Computed values

r2SCAN with the gap of HSE06, with independent particles predicts that Sc2WO6 (P321, no. 150) (gap: HSE06, wavelength: 193, period: 100, width: 30, height: 150) has an index of refraction of the film at 193 nm of 2.30 and a film extinction coefficient at 193 nm of 1.35.

r2SCAN with the gap of G0W0@r2SCAN, with independent particles gives vacancy-ordered double perovskite cesium hexaiodostannate (gap: G0W0, wavelength: 193, period: 100, width: 30, height: 150) an index of refraction of the film at 193 nm of 2.27 and a film extinction coefficient at 193 nm of 0.59.

r2SCAN+D4, with independent particles predicts that ordered MgHfTe2I0.5Br1.5 (P3m1, no. 156) (gap: HSE06, wavelength: 193, period: 100, width: 30, height: 150) has an index of refraction of the film at 193 nm of 2.25 and a film extinction coefficient at 193 nm of 1.18.

r2SCAN+rVV10, with independent particles predicts that Nb5SiSb2 (I4/mcm, no. 140) (gap: HSE06, wavelength: 193, period: 100, width: 30, height: 150) has an index of refraction of the film at 193 nm of 2.38 and a film extinction coefficient at 193 nm of 2.14.

r2SCAN with the gap of HSE06, with independent particles predicts that MgPdF6 (Pn-3, no. 201) (gap: HSE06, wavelength: 193, period: 100, width: 30, height: 150) has an index of refraction of the film at 193 nm of 2.28 and a film extinction coefficient at 193 nm of 0.81.

r2SCAN with the gap of G0W0@r2SCAN, with independent particles gives Ac2Ti2O7 (Cmc21, no. 36) (gap: G0W0, wavelength: 193, period: 100, width: 30, height: 150) an index of refraction of the film at 193 nm of 2.69 and a film extinction coefficient at 193 nm of 1.14.

r2SCAN with the gap of G0W0@r2SCAN, with independent particles gives Rb3Y2ScSe3S3 (C2/m, no. 12) (gap: G0W0, wavelength: 193, period: 100, width: 30, height: 150) an index of refraction of the film at 193 nm of 2.24 and a film extinction coefficient at 193 nm of 0.94.

r2SCAN+D4 with the gap of G0W0@r2SCAN, with independent particles predicts that Cd2Te3I2Br2 (P-3m1, no. 164) (gap: G0W0, wavelength: 193, period: 100, width: 30, height: 150) has an index of refraction of the film at 193 nm of 1.98 and a film extinction coefficient at 193 nm of 1.23.